Simulation summary

CuB0.375In0.625S2 [I-42d], random mixed crystal
functional: DFT-r2SCAN
⟨d_NN(In–S)⟩: 2.46 Å
⟨d_NN(B–S)⟩: 1.99 Å

AlSb0.364P0.636 [F-43m], random alloy
functional: r2SCAN+rVV10
⟨d_NN(Al–Sb)⟩: 2.61 Å
⟨d_NN(Al–P)⟩: 2.40 Å

Mo0.25Pt0.75Se2 [P-3m1], random mixed crystal
functional: r2SCAN+rVV10
⟨d_NN(Pt–Se)⟩: 2.51 Å
⟨d_NN(Mo–Se)⟩: 2.58 Å

Cr0.125Mg0.875S [Fm-3m], random mixed crystal
functional: DFT-r2SCAN
⟨d_NN(Mg–S)⟩: 2.60 Å
⟨d_NN(Cr–S)⟩: 2.58 Å